DFT results

When CHCHCHCHCHO adsorbed on Mo(110) is calculated with rev-vdW-DF2, the Bader charge on the adsorbate (net) is -1.88 e, the work function shift on adsorption at 1 adsorbate per 1.12 nm² is -0.57 eV and the highest harmonic wavenumber of the adsorbate is 3065 cm^-1.